DFT results

At the r²SCAN level, the (1 0 0) CdSeO4 surface in Pmn2_1, No. 31 (13.1 Å film) shows an electron affinity of 5.5 eV.

At the LDA level, the (1 1 0) Mg2ScZn surface in P4mm, No. 99 (13.3 Å film) shows a theoretical band gap of 0.0 eV.

At the SOGGA level, Bi substituting for Cu in CaCu2O3 in Pmmn (1 in 16) shows a density of states within about 0.4 eV of the Fermi level of 0.306 states/eV per atom.

According to r2SCAN+D3(BJ)-ATM, Va_S⁰ (site 1 of 4) in Cd6ZnS7 in I-4m2, No. 119 (28-atom cell) has a theoretical widest gap near the Fermi level of 1.463 eV and a theoretical gap between filled and empty levels of 1.463 eV.

According to GGA-PBEsol, a sheet of TlHCl2 in P21/m (1 layer) has a theoretical band gap of 3.3 eV.

At the PET-OMat-S (machine-learned potential) level, Y4Ni3PdSi2 in Cm, No. 8 shows a bulk modulus of 97 GPa.

At the PET-MAD-S 1.6+D3(BJ) (machine-learned potential) level, a sheet of HgPF6Br in P1 (2 layers) shows a cleavage energy of 0.5 J/m².

At the r²SCAN level, Va_Nb⁰ (next to 8 Nb) in Nb3Mo in P4/mmm, No. 123 (32-atom cell) shows a mean outward shift of the defect site's first shell of neighbours of -0.089 Å and a largest shift of a host atom of 0.089 Å.

At the LDA level, Ti3V3Pb2O in P1, No. 1 (remark: doubtful: it includes the strain energy of another functional's geometry) shows an energy of mixing from Ti6Pb2O and V6Pb2O in the P-3m1 structure of -18.34 meV/atom.

According to PBEsol+DMFT, a thin (10-10)-oriented layer of Mn3Ga (about 9 Å thick, with In for the outermost Ga) has a largest lasting moment of a d shell in the paramagnet of 2.170 μB and a largest instantaneous moment of a d shell of 2.822 μB.

According to r2SCAN+D3(BJ), the (1 0 0) Sr2TiO3F2 surface in P4/nmm, No. 129 (5.6 Å film) has a surface energy of 1.0 J/m².

According to HSE, the (11-20) Ba2Pd6GaAl surface in R-3, No. 148 (13.3 Å film) (remark: doubtful: it includes the strain energy of another functional's geometry) has a surface energy of 1.0 J/m².